Computed values

PBEsol ΔSCF on r2SCAN+rVV10 geometries gives a C atom (in C2H2; bonded to H and C, and to Si of the surface) of reacted C2H2 (inserted into a surface Si-O bond) on OH-terminated amorphous SiO₂ (4.1 OH nm⁻²) (surface concentration Γ = 0.69 nm⁻²) (remark: its lab check passed, but had no case like this; one small patch, and a learned potential made the glass; the surface is metastable, as it has a lower form; other products may be lower) a C 1s binding energy (referenced to the vacuum level of the adsorbate-free surface, calibrated to one measured line) of 290.01 eV.
r2SCAN ΔSCF on r2SCAN+rVV10 geometries predicts that a C atom (bonded to O and Ru, and to 3 Mo of the surface; one of 3 alike) of intact adsorbed tricarbonyl(1,3-cyclohexadiene)ruthenium on bare Mo(110) (coverage 0.89 per nm²) (remark: its lab check passed, but had no case like this) has a binding energy of the C 1s photoemission line (zero at the Fermi level, calibrated using one measured line) of 284.73 eV.